Computed values

We ran transition-state theory on ωB97M-V//r2SCAN+rVV10 on the reaction O-H* + Hf(NMe2)4 → O-Hf(NMe2)3* + HNMe2 (Hf(NMe2)4 = tetrakis(dimethylamido)hafnium) at a full inhibitor layer of dichlorodimethylsilane (bound by SiMe2Cl2 + H* → SiC2H6Cl* + HCl; 3.3 per nm²), less one molecule per cell, on amorphous HfO2 with 6.7 OH per nm² (1.19 nm² cell, gas at 10 Pa) (remark: not checked against measurements; one patch of a glass that a learned potential made; the top may be a constrained point on the way into the layer; with estimated vibrations) and found that its log10 of the net turnover frequency in s⁻¹ at 150 °C, neglecting competing reactions is -0.7, its log10 of the net turnover frequency in s⁻¹ at 250 °C, neglecting competing reactions is -1.8 and its log10 of the net turnover frequency in s⁻¹ at 350 °C, neglecting competing reactions is -2.6.